Simulation summary

* a-InZnO (In:Zn = 1:5), O atom (bonded to 1 In and 3 Zn at 1.97 to 2.16 Å), pristine, quenched model 1: r2SCAN with semicore states (remark: such values missed their lab check; a learned potential made the glass) quadrupole coupling C_Q of ¹⁷O -2.68 MHz
* substitutional O at a lattice site 0.8 Å below the stepped Ru(10-15) surface, O moves off-site on relaxation: RPBE on rescaled rev-vdW-DF2 geometries (remark: the same calculation in rev-vdW-DF2 missed its lab check on pure metals; metastable, as the impurity lies lower away from the site) substitution energy (O taken from gaseous H2O minus H2, Ru returned to solid Ru) 1.44 eV, segregation energy (from the like site 3.9 Å deep, negative if this site is favored) -2.49 eV
* F* on Al-terminated RuAl(100) with I preadsorbed at a coverage of 4.7 nm⁻², supercell area of 1.07 nm²: optB88-vdW//rev-vdW-DF2 (remark: the same calculation in rev-vdW-DF2 missed its lab check on clean surfaces) adsorption energy (negative if bound) -5.57 eV, change in adsorption energy from the clean surface (positive if weaker) 0.40 eV
* amorphous indium gallium zinc oxide with an atomic ratio of In:Ga:Zn = 2:1:2, O atom (bonded to 1 In, 1 Ga and 1 Zn at 1.82 to 2.12 Å), pristine, quenched model 1: LAK on r2SCAN geometries (remark: such values missed their lab check; a learned potential made the glass) quadrupole coupling C_Q of ¹⁷O 4.28 MHz